| Formula | Symmetry | Case | Theory | Remark | Result |
|---|---|---|---|---|---|
| Na2TaBiO6 | R3, #146 | lead atom occupying a sodium lattice site (site 2 of 2), 1/8 substitution | DFT-r2SCAN | - | lattice constant a 5.639 Å; mean distance from the doped site to its 3 nearest neighbours 2.469 Å; change in volume per atom 3.322 % |
| InAlSb2(11-20) | R3m, #160 | 11.2 Å thick film | DFT-r2SCAN | - | surface energy 0.5 J/m² |
| Mg2PdIn | P4/mmm | - | HSE12s | - | calculated band gap 0.0 eV |
| Mg2SnO4 | Cmc21, #36 | - | MACE-MPA-0 (machine-learned potential) | - | formation energy -2.3 eV per atom |
| SrCuSb | P4/nmm | - | DFT-r2SCAN | - | density of states within about 0.4 eV of the Fermi level 0.120 states/eV per atom |
| In2Sn7(10-11) | P-31m, #162 | 8.5 Å thick film | DFT-r2SCAN | - | surface energy 0.3 J/m² |
| Rh2In9 | P21/c | (001) surface, 14.5 Å film | DFT-r2SCAN | - | surface energy 0.8 J/m² |
| IrCo3(11-20) | P-6m2, #187 | 5.2 Å thick film | MACE-MPA-0 (machine-learned potential) | - | surface energy 2.5 J/m² |
| CaS2C2O6F6 | R-3, #148 | two-dimensional crystal, 2 ML | HSE06+D3 | - | calculated smallest direct gap 8.585 eV |
| NiV2O6(0 1 0) | Amm2, #38 | 10.7 Å thick film | DFT-r2SCAN | - | surface energy 0.5 J/m² |
| LaCu2P2(1 0 0) | I4/mmm, #139 | 3.9 Å thick film | MVS | - | density of states within about 0.2 eV of the Fermi level 0.380 states/eV per atom |
| ZrTa2NbN4(1 1 0) | P4mm, #99 | 8.8 Å thick film | DFT-HSE06 | - | work function 2.5 eV |
| YAgSnTe3(1 0 0) | P21/m, #11 | 8.5 Å thick film | r2SCAN+SOC | doubtful: it includes the strain energy of another functional's geometry | surface energy 0.3 J/m² |
| Y4AgZn | P4/mmm, #123 | - | DFT-PBEsol | - | formation energy -0.2 eV per atom |
| In3Al3NP5 | P3m1, #156 | - | PET-OMat-S (machine-learned potential) | - | shear modulus (Hill average) 39.19 GPa; Young's modulus (Hill average) 100.3 GPa; elastic constant C11 133.8 GPa; elastic constant C12 48.77 GPa; elastic constant C13 41.49 GPa; elastic constant C33 153.4 GPa |
| SrPtTeO6 | P312 | - | r2SCAN+rVV10 | - | hole mass (harmonic mean over directions) 3.242 m_e |